DFT results

[DFT (r2SCAN)] S on the Al site at the Σ11 (113)[1-10] symmetric tilt grain boundary in L1_2 Al3Sc, substituting for Al 2.6 Å from the boundary plane, one solute atom per 1.11 nm² (remark: not checked against measurements): segregation energy from a substitutional site in bulk Al3Sc (negative if bound) = -0.61 eV